[SCAN+rVV10] strontium palladium arsenide Sr2Pd4As3 (space group I-4m2, #119), (100) surface, 4.3 Å thin film: work function = 3.87 eV
[optPBE-vdW] intermetallic V5Cr4Zn (101) surface (space group P4/mmm, #123), 11.4 Å thin film: work function = 4.03 eV